DFT results

[r2SCAN meta-GGA] a-In-Zn-O (cation ratio In:Zn = 1:3), In atom (bonded to 5 O; 3.49 Å from the defect) at an O vacancy with one H 3.5 Å away (charge -1; as H on metal; the missing O was bonded to 1 In and 3 Zn; the metals nearest to the vacant site are Zn at 1.5 Å, Zn at 2.0 Å, Zn at 2.1 Å, In at 2.1 Å and In at 3.5 Å) (remark: not checked against measurements; a learned potential made the glass; it may ionize in a larger cell; metals trap two of the electrons, and in HSE06 such forms are almost never as stable as charge +1; without the cell's charged background, about 0.2 eV higher per unit of positive charge; with the core hole its sign may differ): initial-state chemical shift of the In 1s binding energy from its mean in the defect-free film = 0.01 eV, In 1s binding energy shift without final-state effects, relative to the same atom in the absence of the defect = 0.13 eV
[r2SCAN meta-GGA] amorphous indium gallium zinc oxide with an atomic ratio of In:Ga:Zn = 4:1:1, In atom (bonded to 5 O and 1 H; to 6 O without the defect; 2.00 Å from the defect) at an O vacancy holding one H (charge +1; as H on metal; the missing O was bonded to 3 In; nearest metals In at 2.1 Å, In at 2.2 Å, In at 2.9 Å, In at 3.7 Å and In at 3.7 Å) (remark: not checked against measurements; a learned potential made the glass; without the cell's charged background, about 0.2 eV higher per unit of positive charge; with the core hole its sign may differ): initial-state chemical shift of the In 1s binding energy from its mean in the defect-free film = -0.14 eV, In 1s binding energy shift without final-state effects, relative to the same atom in the absence of the defect = 0.42 eV
[r2SCAN meta-GGA] a-In-Zn-O (cation ratio In:Zn = 2:1), In atom (bonded to 5 O; 3.94 Å from the defect) at an O vacancy with one H 3.8 Å away (charge -1; as H on metal; the missing O was bonded to 3 In and 1 Zn; the metals nearest to the vacant site are Zn at 1.8 Å, In at 1.8 Å, In at 2.2 Å, Zn at 2.9 Å and In at 3.2 Å) (remark: not checked against measurements; a learned potential made the glass; it may ionize in a larger cell; metals trap two of the electrons, and in HSE06 such forms are almost never as stable as charge +1; without the cell's charged background, about 0.2 eV higher per unit of positive charge; with the core hole its sign may differ): initial-state chemical shift of the In 1s binding energy from its mean in the defect-free film = 0.49 eV, In 1s binding energy shift without final-state effects, relative to the same atom in the absence of the defect = 0.00 eV
[r2SCAN meta-GGA] amorphous In-Zn oxide (In:Zn = 5:1), In atom (bonded to 6 O; 3.84 Å from the defect) at interstitial H (charge -1; as H on metal; nearest metals Zn at 1.7 Å, In at 2.2 Å, In at 2.4 Å, Zn at 3.1 Å and In at 3.1 Å) (remark: not checked against measurements; a learned potential made the glass; usually not the lowest form at this charge; includes a lasting rearrangement of the glass; without the cell's charged background, about 0.2 eV higher per unit of positive charge; with the core hole its sign may differ): initial-state chemical shift of the In 1s binding energy from its mean in the defect-free film = 0.41 eV, In 1s binding energy shift without final-state effects, relative to the same atom in the absence of the defect = 0.03 eV